First-principles data

Compound & System & Functional & Remark & Al Bader charge (ground state) [e] & Q$_{Bader}$ of Al (final state, incl. core-hole charge) [e] \\
\hline
bare a-Al$_{2}$O$_{3}$ & surface Al atom (bonded to 5 O; 2.4 Å below the adsorbate-free surface's top heavy atom) beside reacted BCl3 (split into BCl2 (on Al and O) and Cl (on Al)), at a coverage of 0.90/nm² & r2SCAN on r2SCAN+rVV10 geometries & one small patch, and a learned potential made the glass; other products may be lower & 2.51 & 2.97 \\